formula	symmetry	system	method	remark	result
Nb4CO3	Pmmm	-	DFT-PBEsol	doubtful: the k-mesh, or the interpolation on it, may be too coarse	DOS near EF (about ±0.2 eV) 0.593 states/eV per atom
Fe3Co2Pd	P-3m1	-	optB86b-vdW	doubtful: it includes the strain energy of another functional's geometry	formation energy from the elements 0.1 eV/atom
Cd2AsBr	R-3m	-	DFT (LDA)	-	DOS near EF (about ±0.2 eV) 0.214 states/eV per atom; average electron speed at the Fermi level 6.588 10⁵ m/s; shear modulus (VRH average) 17.73 GPa; E_Hill 48.11 GPa; stiffness matrix element C11 83.23 GPa; stiffness matrix element C12 46.50 GPa
RbLiBa2Cl6	P4/mmm	pressure: 3 GPa	DFT-PBE	-	cell parameter a 5.758 Å; cell length c 11.54 Å; volumetric mass density 2.517 g/cm3; average nearest-neighbor distance 3.106 Å; mean bond length between the Ba site and its 6 nearest neighbours 2.883 Å
SnMoS4	P-3m1	-	rev-vdW-DF2	-	cell volume per atom 20 A^3/atom
WMoSSe3	P3m1	+3% biaxial (0001) strain at constant perpendicular cell length	PBE+D3(BJ)	-	computed direct band gap 0.984 eV
Pb4SnSeTe4	R3m	-	DFT (LDA)	-	cell volume per atom 31 A^3/atom
Ti2CN	P4/mmm	-	DFT-PBE	without LO-TO splitting	top zone-centre optical mode 594 1/cm
Sc4GaN5	C2/m	-	PET-OMAD-S (machine-learned potential)	-	lowest optical-branch frequency at the BZ center (negative for an imaginary mode) 113.4 1/cm
Mg2Zn3O5	R3m	-1.5% (11-20) biaxial strain	DFT-PBEsol	-	cell length c 38.82 Å; volumetric mass density 4.617 g/cm3; average nearest-neighbor distance 1.961 Å; shortest Zn–neighbor distance in the first coordination shell 1.962 Å; longest Zn bond length in the first coordination shell 1.972 Å; lattice strain Δd/d0 of the (11-20) planes 1.425 %
HfZrSe4	P21/m	uniaxially strained by -2% along [100]	HSE06@PBE	-	computed direct band gap 1.588 eV
W2Mo2SeS7	Cm	+3% (100) biaxial strain	HSEsol	-	computed direct band gap 1.472 eV